DFT results

TaPd5Al2 (I4/mmm) by r2SCAN meta-GGA => R(450 nm) 57 %, R(550 nm) 61 %, R(633 nm) 54 %, R(650 nm) 52 %
BaIn6Sn (P4/mmm) by r2SCAN meta-GGA => R(450 nm) 70 %, R(550 nm) 66 %, R(633 nm) 65 %, R(650 nm) 65 %
FeCo2SnN (P4/mmm) by r2SCAN meta-GGA => R(450 nm) 51 %, R(550 nm) 54 %, R(633 nm) 51 %, R(650 nm) 51 %
Y2Pd3Al5 (Ibam) by r2SCAN meta-GGA => R(450 nm) 42 %, R(550 nm) 50 %, R(633 nm) 53 %, R(650 nm) 54 %
La6P3Se2S (C2/m) by r²SCAN+rVV10 => R(450 nm) 28 %, R(550 nm) 22 %, R(633 nm) 13 %, R(650 nm) 11 %
ordered Hf0.75Zr0.25Ir3 (P4/mmm) by r2SCAN meta-GGA => R(450 nm) 46 %, R(550 nm) 47 %, R(633 nm) 53 %, R(650 nm) 52 %
CaAg2Al (Pnma) by r2SCAN meta-GGA => R(450 nm) 66 %, R(550 nm) 64 %, R(633 nm) 66 %, R(650 nm) 67 %
TaAl (P21/m) by r2SCAN meta-GGA => R(450 nm) 49 %, R(550 nm) 49 %, R(633 nm) 52 %, R(650 nm) 53 %
Y6IrSe5 (C2/m) by r2SCAN meta-GGA => R(450 nm) 25 %, R(550 nm) 24 %, R(633 nm) 31 %, R(650 nm) 33 %
Y2Pt3ZnGa4 (P-4m2) by r2SCAN meta-GGA => R(450 nm) 40 %, R(550 nm) 56 %, R(633 nm) 64 %, R(650 nm) 64 %
Ba2BiPtO6 (Fm-3m) by r2SCAN meta-GGA => R(450 nm) 31 %, R(550 nm) 25 %, R(633 nm) 19 %, R(650 nm) 18 %
YC2 (C2/m) by r2SCAN meta-GGA => R(450 nm) 35 %, R(550 nm) 36 %, R(633 nm) 38 %, R(650 nm) 38 %
MnRu3Ga2 (Cmmm) by r2SCAN meta-GGA => R(450 nm) 50 %, R(550 nm) 44 %, R(633 nm) 48 %, R(650 nm) 49 %
W6Mo2Cr (Fmmm) by r2SCAN meta-GGA => R(450 nm) 57 %, R(550 nm) 56 %, R(633 nm) 57 %, R(650 nm) 57 %
BaPd3S4 (Pm-3n) by r2SCAN meta-GGA => R(450 nm) 39 %, R(550 nm) 41 %, R(633 nm) 39 %, R(650 nm) 38 %
CaY3Mg8 (P3m1) by r2SCAN meta-GGA => R(450 nm) 56 %, R(550 nm) 47 %, R(633 nm) 59 %, R(650 nm) 63 %
Sc4SnSbN2 (P-6m2) by r2SCAN meta-GGA => R(450 nm) 48 %, R(550 nm) 53 %, R(633 nm) 55 %, R(650 nm) 56 %
Nb6InBi (Pm-3) by r2SCAN meta-GGA => R(450 nm) 56 %, R(550 nm) 54 %, R(633 nm) 58 %, R(650 nm) 59 %
ZrWGe (Pnma) by r2SCAN meta-GGA => R(450 nm) 48 %, R(550 nm) 51 %, R(633 nm) 50 %, R(650 nm) 51 %
ScPt2Cu (Pmmm) by r2SCAN meta-GGA => R(450 nm) 49 %, R(550 nm) 55 %, R(633 nm) 58 %, R(650 nm) 59 %
TmFe2B2 (I4/mmm) by r2SCAN meta-GGA => R(450 nm) 50 %, R(550 nm) 55 %, R(633 nm) 53 %, R(650 nm) 52 %
ZrTi2Si (Cmcm) by r2SCAN meta-GGA => R(450 nm) 49 %, R(550 nm) 50 %, R(633 nm) 53 %, R(650 nm) 54 %
Y2MgFeC (P4/mmm) by r2SCAN meta-GGA => R(450 nm) 50 %, R(550 nm) 52 %, R(633 nm) 49 %, R(650 nm) 48 %
Y2Zn2Te (P-6m2) by r2SCAN meta-GGA => R(450 nm) 31 %, R(550 nm) 25 %, R(633 nm) 30 %, R(650 nm) 32 %
ScZrCo2 (P4/mmm) by r2SCAN meta-GGA => R(450 nm) 51 %, R(550 nm) 48 %, R(633 nm) 45 %, R(650 nm) 45 %
Mg3RhIr2In3 (P-62m) by r2SCAN meta-GGA => R(450 nm) 50 %, R(550 nm) 54 %, R(633 nm) 53 %, R(650 nm) 53 %
ScNiZn2 (Cmcm) by r2SCAN meta-GGA => R(450 nm) 59 %, R(550 nm) 57 %, R(633 nm) 53 %, R(650 nm) 54 %
CrReO4 (C2/m) by r²SCAN+U => R(450 nm) 28 %, R(550 nm) 30 %, R(633 nm) 32 %, R(650 nm) 31 %
V2Mo (Fmmm) by r2SCAN meta-GGA => R(450 nm) 55 %, R(550 nm) 58 %, R(633 nm) 60 %, R(650 nm) 60 %
ordered Hf2NiAs0.5P0.5 (Pm) by r2SCAN meta-GGA => R(450 nm) 40 %, R(550 nm) 42 %, R(633 nm) 46 %, R(650 nm) 46 %
Sr2RuZnN (P4/mmm) by r2SCAN meta-GGA => R(450 nm) 59 %, R(550 nm) 58 %, R(633 nm) 57 %, R(650 nm) 58 %
CaZn2Ge2 (C2/m) by r2SCAN meta-GGA => R(450 nm) 55 %, R(550 nm) 55 %, R(633 nm) 56 %, R(650 nm) 56 %